Calculated properties

crystal & symmetry & case & functional & result \\
\hline
Zr$_2$N & I4$_1$/amd & +1.5% biaxial strain in the (001) plane & DFT (PBEsol) & density of states within about 0.2 eV of the Fermi level 0.451 states/eV per atom; energy relative to the unstrained cell 8.234 meV/atom; mean in-plane stress, positive in tension 5.266 GPa \\
LaSc$_2$Ga$_3$ & P4/mmm & - & HSE06 hybrid DFT & bulk modulus 71 GPa \\